DFT results

crystal	space group	system	functional	density of states within about 0.4 eV of the Fermi level [states/eV per atom]
RuAl5	I4/mcm	-	PBEsol	0.455
triclinic Hf₆C₃N₂O	P1̄	neutral vacancy on the carbon sublattice (site 2 of 2), 36-atom cell	r2SCAN	0.271